r²SCAN run on Hf3Cu4Si2 (P-62m) finished: ⟨ε2^inter⟩ (800–2500 nm) = 26
r2SCAN+rVV10 run on Th6Si2PTe3 (C2/m, monoclinic) finished: ⟨ε2^inter⟩ (800–2500 nm) = 18
r²SCAN run on PtCo2Ti6 (Immm, orthorhombic) finished: ⟨ε2^inter⟩ (800–2500 nm) = 46
r²SCAN run on NiSbAs (Pmn2_1, orthorhombic) finished: ⟨ε2^inter⟩ (800–2500 nm) = 25
r²SCAN run on Sn3Rh2 (P6_3/mmc, hexagonal) finished: ⟨ε2^inter⟩ (800–2500 nm) = 28
r²SCAN run on Sn2Zr3 (P4/mbm, tetragonal) finished: ⟨ε2^inter⟩ (800–2500 nm) = 27
r²SCAN run on NiGe2 (Cmce) finished: ⟨ε2^inter⟩ (800–2500 nm) = 34
r²SCAN run on Ti4FeN2 (Cmcm) finished: ⟨ε2^inter⟩ (800–2500 nm) = 31
r²SCAN run on MgRuZn (Imma) finished: ⟨ε2^inter⟩ (800–2500 nm) = 26
r²SCAN run on Hf7As2P2 (Imm2, orthorhombic) finished: ⟨ε2^inter⟩ (800–2500 nm) = 34
r²SCAN run on LaSnGe (Cmcm) finished: ⟨ε2^inter⟩ (800–2500 nm) = 27
r²SCAN run on Al3MoSc2 (R-3m, rhombohedral) finished: ⟨ε2^inter⟩ (800–2500 nm) = 27
r²SCAN run on PdNiLa2P2 (P-6m2, hexagonal) finished: ⟨ε2^inter⟩ (800–2500 nm) = 12
r²SCAN run on CoYGe2 (Cmcm, orthorhombic) finished: ⟨ε2^inter⟩ (800–2500 nm) = 22
r²SCAN run on Nb2ZrC2 (Immm, orthorhombic) finished: ⟨ε2^inter⟩ (800–2500 nm) = 23
r²SCAN run on Ni4MgCa2As3 (P-4m2, tetragonal) finished: ⟨ε2^inter⟩ (800–2500 nm) = 25
r²SCAN run on Zn3PtRh2Zr3 (P-62m, hexagonal) finished: ⟨ε2^inter⟩ (800–2500 nm) = 44
r²SCAN run on Ti4N3 (C2/m) finished: ⟨ε2^inter⟩ (800–2500 nm) = 29
r²SCAN run on AlZnPdZr (F-43m, cubic) finished: ⟨ε2^inter⟩ (800–2500 nm) = 12
r²SCAN run on InPt9Zr2 (P4/mmm, tetragonal) finished: ⟨ε2^inter⟩ (800–2500 nm) = 27
r²SCAN run on CuSeS (Pmn2_1, orthorhombic) finished: ⟨ε2^inter⟩ (800–2500 nm) = 11
r²SCAN run on BaCuGa2Si (Imm2) finished: ⟨ε2^inter⟩ (800–2500 nm) = 26
r²SCAN run on GaPdRhTi (I-4m2, tetragonal) finished: ⟨ε2^inter⟩ (800–2500 nm) = 31
r²SCAN run on Nb2GaC (R3m) finished: ⟨ε2^inter⟩ (800–2500 nm) = 19